{"compound": "LiTi", "space_group": "P4/nmm, no. 129", "method": "GGA-PBE", "calculated band gap E_g [eV]": 0.00}